Simulation summary

α-cristobalite SiO₂(101) slab with 4.9 single Si–OH groups per square nanometer of surface, reaction O-H* + Si3H8 → O-SiH2(SiH3)* + SiH4 (first ligand exchange), A_cell = 1.63 nm² / transition-state theory on HSE06-D3(BJ)//r2SCAN+rVV10 with a CCSD(T) cluster correction (remark: r2SCAN+rVV10 missed its lab check on barriers) / log10 of the first-order rate constant in s⁻¹ for barrier crossing from the adsorbed state at 300 °C -5.1 / log10 of the first-order rate constant in s⁻¹ for barrier crossing from the adsorbed state at 400 °C -2.6